Calculated properties

Formula, Case, Method, Remark, "Mean adsorption energy per O atom (O taken from gaseous H2O minus H2, negative if exothermic) [eV]"
layer of atomic O on the Al-terminated γ-TiAl(110) surface, "indices of the four-atom cell, 4.4 O atoms/nm²", r²SCAN+rVV10 on rescaled rev-vdW-DF2 geometries, the same calculation in rev-vdW-DF2 missed its lab check on pure metals; the slab may have a lower magnetic state, -2.01
layer of atomic O on the Si-terminated tetragonal WSi2(112) surface, 9.7 × 10¹⁴ O atoms/cm², RPBE on rescaled rev-vdW-DF2 geometries, "the same calculation in rev-vdW-DF2 missed its lab check on pure metals; the layer reconstructs the surface, and other reconstructions may be lower", -0.93
layer of atomic O on the Ru(0001) surface, 5.2 × 10¹⁴ O atoms/cm², r²SCAN+rVV10 on rescaled rev-vdW-DF2 geometries, the same calculation in rev-vdW-DF2 missed its lab check on pure metals, -0.44